DFT results

## bare TiN(100), MoOCl4 adsorbed on a full inhibitor layer of ethanol (bound by EtOH → C2H5O* + ½ H2; 6.7 per nm²), 1.78 nm² cell
optB88-vdW//r2SCAN+rVV10 results
remark: not checked against measurements; the adsorbed precursor is ionized, so this holds only at about one per cell
adsorption energy for molecular (undissociated) adsorption, negative if favorable: -1.68 eV

## amorphous Si3N4 with 4.3 NH2 and 4.3 NH per nm², bis(ethylcyclopentadienyl)ruthenium adsorbed on a full inhibitor layer of benzoic acid (bound by PhCOOH + NH2* → C7H5O2* + NH3; 4.3 per nm²), 1.16 nm² cell
optB88-vdW//r2SCAN+rVV10 results
remark: not checked against measurements; one patch of a glass that a learned potential made; the slab has a lower form
adsorption energy for molecular (undissociated) adsorption, negative if favorable: -0.92 eV